Computed values

Al3In3Rb4 in Imm2; PBEsol+D3(BJ) (remark: doubtful: it includes the strain energy of another functional's geometry); alloy formation enthalpy from the I4/mmm parent compounds Rb2In3 and Rb2Al3: 39.88 meV per atom
C3A (Ca3Al2O6) in I4/mmm, (101) slab, 10.8 Å slab; HISS; ionisation energy: 6.4 eV
GaIn5P6 in Cm; HSE06; calculated largest spacing between adjacent energy levels near the Fermi level: 1.429 eV; calculated highest occupied to lowest unoccupied eigenvalue gap: 1.429 eV
VCo3 in Pm-3m, Pb substituting for V, 1 in 8; optB88-vdW; near-Fermi-level density of states (DOS, window half-width ≈ 0.4 eV): 1.121 states/eV per atom
Hg2SeTe in Pmn2_1, (100) slab, 6.7 Å slab; mBEEF; ionisation energy: 5.4 eV
Zr4Cu3 in I4/mmm, (110) surface, 11.4 Å film; r2SCAN; ⟨dNN⟩: 2.698 Å; film thickness (nucleus to nucleus): 9.074 Å; shortest interatomic contact: 2.563 Å
AlAs4Ga4In3Sb4 in Cm; r2SCAN; formation enthalpy: -0.1 eV per atom
AgAuPt2Sc4 in R-3m, (11-20) slab, 7.0 Å slab; r2SCAN; calculated bandgap energy: 0.0 eV